Computed values

transition-state theory on r2SCAN+rVV10 gives the reaction O-MoCl4* + H2O → O-MoCl3(OH)* + HCl (co-reactant's ligand exchange; following O-H* + MoCl5 → O-MoCl4* + HCl; the grafted Mo is bonded to one O of the surface) on hydroxylated α-Al₂O₃ substrate, (0001) face, bridging OH site density 15.3 nm⁻² (1.37 nm² surface cell) (remark: this method missed its lab check on barriers; the products lie above the transition state) a log10 of the rate of crossing the barrier in s⁻¹ (from the gas at 1 Torr, per free site, 100 °C) of 0.4, a log10 of the rate of crossing the barrier in s⁻¹ (from the gas at 1 Torr, per free site, 200 °C) of 0.7, a log10 of the rate of crossing the barrier in s⁻¹ (from the gas at 1 Torr, per free site, 300 °C) of 0.9, a log10 of the rate of crossing the barrier in s⁻¹ (from the gas at 1 Torr, per free site, 400 °C) of 1.1, a log10 of the rate constant of crossing the barrier in s⁻¹ (from the adsorbed state, 100 °C) of 1.4 and a log10 of the rate constant of crossing the barrier in s⁻¹ (from the adsorbed state, 200 °C) of 3.7.